Simulation summary

Within r²SCAN on r²SCAN+rVV10 geometries, 2H-MoS$_2$ (P63/mmc) with 12.5% of the Mo atoms replaced by Re (2.3×10²¹ cm⁻³) (layered crystal in bulk form, ordered neutral dopants, lattice vectors from the r2SCAN+rVV10-relaxed undoped crystal) (remark: not checked against measurements) is found to have a SOC-induced change in E$_F$ − E$_{CBM}$ (undoped host, rigid-band approximation, same electron concentration) of 0.000 eV.